compound  symmetry  system  method  distance from the Ti atom to its nearest neighbour, S (charge +4) [Å]  distance from the Ti atom to its nearest neighbour, S (charge +3) [Å]  distance from the Ti atom to its nearest neighbour, S (charge +2) [Å]  distance from the Ti atom to its nearest neighbour, Zn (charge +1) [Å]
cubic Zn4SeS3  P-43m  Ti_i center, alloy with ordered site occupancies  r2SCAN meta-GGA  2.26  2.61  2.63  2.63